r²SCAN run on Ca3Ag3SiP2 [P-62m] finished: interband ε2 (0.5 eV) = 11, interband ε2 (0.75 eV) = 12, interband ε2 (1 eV) = 9.2, interband ε2 (1.25 eV) = 1.4, interband ε2 (1.5 eV) = 2.5, interband ε2 (2 eV) = 4.1
r²SCAN run on Sr₂Au₃Zn₄Sn [P4̄m2, no. 115] finished: interband ε2 (0.5 eV) = 68, interband ε2 (0.75 eV) = 36, interband ε2 (1 eV) = 28, interband ε2 (1.25 eV) = 27, interband ε2 (1.5 eV) = 28, interband ε2 (2 eV) = 21
r²SCAN+rVV10 run on orthorhombic PdSe₂ finished: interband ε2 (3 eV) = 12, interband ε2 (5 eV) = 6.1
r²SCAN run on NbRhIrPt [Pmmm] finished: interband ε2 (0.5 eV) = 18, interband ε2 (0.75 eV) = 33, interband ε2 (1 eV) = 41, interband ε2 (1.25 eV) = 36, interband ε2 (1.5 eV) = 33, interband ε2 (2 eV) = 44
r²SCAN run on Sr2Rh3Ge [R-3m] finished: interband ε2 (0.5 eV) = 38, interband ε2 (0.75 eV) = 39, interband ε2 (1 eV) = 27, interband ε2 (1.25 eV) = 30, interband ε2 (1.5 eV) = 31, interband ε2 (2 eV) = 19
r²SCAN run on Pt₂B [Fddd, no. 70] finished: interband ε2 (0.5 eV) = 63, interband ε2 (0.75 eV) = 44, interband ε2 (1 eV) = 36, interband ε2 (1.25 eV) = 30, interband ε2 (1.5 eV) = 24, interband ε2 (2 eV) = 19
r²SCAN run on PaPdCu₄ [F4̄3m, no. 216] finished: interband ε2 (0.5 eV) = 43, interband ε2 (0.75 eV) = 26, interband ε2 (1 eV) = 25, interband ε2 (1.25 eV) = 24, interband ε2 (1.5 eV) = 22, interband ε2 (2 eV) = 18
r²SCAN run on UNi₂P₂ [I4/mmm, no. 139] finished: interband ε2 (3 eV) = 12, interband ε2 (5 eV) = 9.5
r²SCAN run on Hf₂WB₆ [P6/mmm, no. 191] finished: interband ε2 (3 eV) = 12, interband ε2 (5 eV) = 11
r²SCAN run on RhInGa [Pnma] finished: interband ε2 (3 eV) = 14, interband ε2 (5 eV) = 11
r²SCAN run on YScAg₆ [C2/m, no. 12] finished: interband ε2 (3 eV) = 9.7, interband ε2 (5 eV) = 7.2
r²SCAN run on L10 MnGa finished: interband ε2 (3 eV) = 16, interband ε2 (5 eV) = 8.6
r²SCAN+rVV10 run on Ca2CuSi [R3m] finished: interband ε2 (3 eV) = 4.0, interband ε2 (5 eV) = 5.6
r²SCAN+rVV10 run on AuAsTe [Cm] finished: interband ε2 (3 eV) = 13, interband ε2 (5 eV) = 5.8
r²SCAN run on ZrPt₁₂In₃ [P4/mmm, no. 123] finished: interband ε2 (3 eV) = 18, interband ε2 (5 eV) = 7.6
r²SCAN run on La2Pd3GeSi4 [P-4m2] finished: interband ε2 (0.5 eV) = 66, interband ε2 (0.75 eV) = 42, interband ε2 (1 eV) = 27, interband ε2 (1.25 eV) = 25, interband ε2 (1.5 eV) = 22, interband ε2 (2 eV) = 18